According to GGA-PBEsol, Ga2Ge2La in I4/mmm, #139 (remark: without LO-TO splitting) has a top zone-centre optical mode of 229 cm^-1.

According to PET-OMat-S (machine-learned potential), ordered Hg0.5Cd0.5SnSe2 in C2/m, #12 (remark: doubtful: this method may have relaxed the cell to another structure than the given one; without LO-TO splitting) has a top zone-centre optical mode of 142 cm^-1.